Simulation summary

[HISS] non-defect Si–Si bond near the interface of Si(001) covered by Si4O5N2, 1.0 Å from interface 1 on the Si side (remark: one site in one model; one charge is only metastable; the same calculation in HSE06 missed its lab check): transition level above valence band of Si (+2/0) = -0.54 eV
[TASK] H interstitial near the Si3N4–Si(001) interface, depth 1.0 Å in Si (interface 1), bonded to 1 N in charge state +1 and to 1 Si in charge state -1 (remark: one site in one model; the same calculation in HSE06 missed its lab check): transition level above valence band of Si (+1/-1) = 0.48 eV
[HISS] an O vacancy near the interface of HfO2 on Si(001), 4.2 Å into the amorphous HfO2 from interface 2, the lower (001) face of Si against HfO2, at a site bonded to 3 Hf (remark: one site in one model; one charge is only metastable; the defect moves or rebonds away from this site; not converged with the cell's size; a lower structure may be missing; the same calculation in HSE06 missed its lab check): transition level above valence band of Si (+2/+1) = 2.47 eV, transition level above valence band of Si (+2/0) = 1.81 eV
[HISS] Si-centred dangling bond with O₂Si back-bonds near the interface of SiO2 grown on Si(110), in the amorphous SiO2, 1.4 Å away from interface 1 (remark: one site in one model; one charge is only metastable; the same calculation in HSE06 missed its lab check): transition level above valence band of Si (0/-1) = 1.91 eV
[DFT-r2SCAN] Si_3≡Si• + Cl near the Al2O3/Si(001) interface, top interface Al2O3/Si(001), no. 1, 0.9 Å on the Si side (remark: one site in one model; one charge is only metastable; a lower structure may be missing; the passivant doesn't stay bonded at the defect; the defect moves or rebonds away from this site; the same calculation in HSE06 missed its lab check): transition level above valence band of Si (-1/-2) = 1.02 eV
[DFT-r2SCAN] O vacancy near the interface of a HfO2 and SiO2 bilayer on Si(110), HfO2 outermost, 1.0 Å into the amorphous SiO2 from interface 2, the first interface of SiO2 with HfO2, at a site bonded to 2 Hf + 1 Si (remark: one site in one model; one charge is only metastable; includes a wider rearrangement of the stack; the same calculation in HSE06 missed its lab check): transition level above valence band of Si (+2/+1) = -0.06 eV, transition level above valence band of Si (+2/0) = -0.31 eV
[HISS] O vacancy near the interface of a Hf0.5Zr0.5O2 and SiO2 bilayer on Si(001), Hf0.5Zr0.5O2 outermost, 0.1 Å into the amorphous Hf0.5Zr0.5O2 from interface 3, the second interface of SiO2 with Hf0.5Zr0.5O2, at a site bonded to 1 Si + 1 Zr (remark: one site in one model; one charge is only metastable; a lower structure may be missing; the same calculation in HSE06 missed its lab check): transition level above valence band of Si (+2/0) = -0.06 eV
[TASK] Si dangling bond back-bonded to three Si atoms near the Si2N2O/Si(001) interface, 1.0 Å from interface 2 on the Si side (remark: one site in one model; the same calculation in HSE06 failed its lab check): transition level above valence band of Si (0/-1) = 0.80 eV